Computed values

We ran DFT-PBEsol on orthorhombic Fe5Ir(100) surface in Cmmm (8.1 Å thick film) and found that its work function is 4.99 eV. We ran AM05 on neutral Ga on the Si site in tetragonal PtGaSi in P4/nmm (24-site supercell) and found that its density of states within about 0.4 eV of the Fermi level is 0.346 states/eV per atom.